Simulation summary

We ran r²SCAN + T-matrix and Boltzmann transport on Hf at the C position (Hf$_{\mathrm{C}}$) in 4H-CSi (4H phase, 1×10²⁰ cm⁻³ of off-center Hf_C(h) in the +2 charge state, akin to a vacancy-interstitial complex, without electron-phonon scattering, orientationally averaged) (remark: this method missed its lab check on dopants that give free carriers; the defect's scattering is probably a little low) and found that its lattice thermal conductivity at 300 K with defect scattering from force-constant changes only is 177 W m-1 K-1.